BEEF-vdW run on Ge1 Na2 O5 Ti1 (P4/nmm), Ga replacing Ge (Ga_Ge), 1 out of 4 finished: total spin moment per cell = 0.992 μB, largest atomic spin magnetic moment = 0.094 μB
HISS run on Ag2IrF6 (P-31m), neutral O interstitial, 27-atom cell finished: total spin moment per cell = 5 μB, largest atomic spin magnetic moment = 1.137 μB